Crystal & Symmetry & System & Functional & Directionally averaged lattice contribution to the thermal conductivity at 600 K (MLFF + BTE) [W m⁻¹ K⁻¹] & Lattice thermal conductivity (LTC) along the highest-LTC direction, MLFF-based BTE, 600 K [W m⁻¹ K⁻¹] & Lattice thermal conductivity along the least conductive direction at 600 K (BTE, machine-learned potential) [W m⁻¹ K⁻¹] & κ$_{ph}$ anisotropy ratio (max/min, 600 K, MLFF + BTE) & Isotropic average of κ$_{l}$ at 600 K in the absence of isotopic disorder (MLFF-based Boltzmann transport calculation) [W m⁻¹ K⁻¹] & Mean ratio of phonon linewidth to phonon frequency at 600 K from the Boltzmann equation with MLIP force constants [%] \\
\hline
barium magnesium vanadium oxide (BaMg$_{2}$V$_{2}$O$_{8}$) & I4$_{1}$/acd & temperature: 600 & Boltzmann equation in PET-MAD, on a structure that the potential relaxed and DFT didn't & 1.95 & 2.63 & 1.61 & 1.63 & 1.95 & 4.14 \\
barium uranium oxide (Ba$_{2}$UO$_{5}$) & C2/c & temperature: 600 & Boltzmann equation in PET-OMat, on a structure that the potential relaxed and DFT didn't & 1.60 & 1.72 & 1.50 & 1.14 & 1.60 & 8.00 \\